Simulation summary

MgV2O2F8 in C2/m, #12, +2% isotropic strain within the (001) plane | HSE06+D3 | calculated VBM–CBM gap: 5.48 eV
Mg6Rh2Pt in P-3m1, #164, +1% isotropic strain within the (0001) plane | r2SCAN meta-GGA | reflectance R at λ = 589 nm: 54.45 % | RI at 589 nm: 2.225 | imaginary part of the refractive index at 589 nm: 3.023 | RI at 193 nm: 0.956 | imaginary part of the refractive index at 193 nm: 1.612
C10H2F4O2Te in P-1, #2 | rVV10 | electron effective mass: 1.10 m_0
CdPdPtGe2 in I-4m2, #119 | MACE-MPA-0 (machine-learned potential) (remark: doubtful: it relaxed to a cell whose proportions differ from the given one's by over 8%; without LO-TO splitting) | top zone-centre optical mode: 239 cm-1
MgHg3S4 in C2/m, #12 | SG4 | mean atomic volume: 20.5 Å³/atom
BaCaRh4In2 in P2/m, #10 | r2SCAN meta-GGA | mean atomic volume: 24.4 Å³/atom
C6H5FN2 in P-1, at 4.5 GPa | r²SCAN+D3(BJ) | mean atomic volume: 8.2 Å³/atom
Fr2CuF5 in P4/mmm, #123 | r2SCAN meta-GGA | spin polarisation in the vicinity of the Fermi level: 69.42 % | maximum local spin moment: 1.081 μ_B